Computed values

Formula  Symmetry  System  Theory  Remark  Elastic Debye temperature [K]  expt.
monoclinic IrSnSe4  #10  -  rVV10  -  222.0  -
monoclinic CdTeSe2  #12  -  rev-vdW-DF2  -  194.3  -
Ag4Au5Pd  P2/m  -  DFT-r2SCAN  -  184.0  -
trigonal Mg2CdZnS4  #156  -  DFT-PBEsol  -  294.5  -
CaTi2O4-type MgAl2O4  -  -  DFT-r2SCAN  -  952.0  MgAl2O4 (spinel, Fd-3m): Debye temperature 884 K (from elastic constants)
Hf3AlAs  Cmcm  -  DFT-PBEsol  -  255.5  -
cubic Cu7Ag  #225  on the lattice of Pd7Ag  DFT-HSE06  doubtful  245.4  -
tetragonal Hf2FeCu  #123  -  DFT-HSE06  -  337.5  -
orthorhombic TaW7  #65  -  EAM (force field)  -  363.0  -
RbTlIn2Cl4  P2/m  -  DFT-r2SCAN  -  127.0  -
hexagonal SrAgBi  #187  -  DFT-r2SCAN  -  177.3  -
monoclinic SrO6Br2  #15  -  DFT-HSE06  -  266.5  -